Simulation summary

| formula | symmetry | functional | remark | result | experimental value |
|---|---|---|---|---|---|
| Hf$_2$SrRaO$_6$ | P4$_2$/mcm, #132 | r2SCAN meta-GGA | - | net magnetic moment 0.00 μB per atom | - |
| KMnF3 | I4/mcm | r2SCAN+U fit to orders | - | magnon bandwidth by the fit to orders 12 meV; Curie-Weiss temperature by the fit to orders -121 K; magnon speed by the fit to orders 4.4 km/s; mean-field Néel temperature by the fit to orders 113 K | KMnF3 (Pm-3m): Curie-Weiss temperature -158 K (single crystal, Curie-Weiss fit above 200 K, magnetic susceptibility) |
| PrTiO3 | Pnma | DFT (PBE) | 4f levels left out | theoretical band gap 0.00 eV | - |
| CrMn$_3$O$_6$ | Ibca, #73 | r2SCAN+U | - | net magnetic moment 1.50 μB per atom | - |
| KLuS$_2$O$_8$ | P$\bar{3}$m1, #164 | r2SCAN meta-GGA | - | volume 15.8 Å³ per atom | - |
| MoO$_2$H | Pmn2$_1$, #31 | r2SCAN meta-GGA | - | density 5.99 g/cm³; energy above competing phases 99 meV/atom; cohesive energy 4.89 eV/atom | - |
| NiMnS2 | P-3m1 | r2SCAN meta-GGA | - | density 4.79 g/cm³; energy above competing phases 15 meV/atom; cohesive energy 4.24 eV/atom | - |
| FeLa$_2$AgO$_6$ | P2$_1$/c, #14 | DFT (PBE) | - | largest atomic moment 2.23 μB; magnetisation 0.00 T; lead of parallel spins over the best other order -3 meV per magnetic atom | - |